Calculated properties

bare amorphous HfO$_{2}$ substrate, C atom (in C2H3O2; bonded to 3 H and C) of reacted acetic acid (split into C2H3O2 (on Hf) and H (on O)), 0.84 nm⁻² coverage by HSE06 ΔSCF on r2SCAN+rVV10 geometries (remark: its lab check passed, but had no case like this; one small patch, and a learned potential made the glass; other products may be lower) => C 1s BE (vs. E$_{vac}$ of the adsorbate-free surface, one-point calibration to experiment) 290.59 eV
bare cubic TaN(100), distorted, C atom (in C2H6N; bonded to 3 H and N; one of 2 alike) of reacted Sn(NMe2)4 (split into C6H18N3Sn (on Ta) and C2H6N (on Ta)), coverage 0.65 per nm² by r2SCAN ΔSCF on r2SCAN+rVV10 geometries (remark: its lab check passed, but had no case like this; the thin slab distorts; the surface is metastable, as it has a lower form; the slab is probably too thin, so it may be 0.4 eV off; other products may be lower) => BE(C 1s) relative to the Fermi edge with single-line experimental calibration 286.00 eV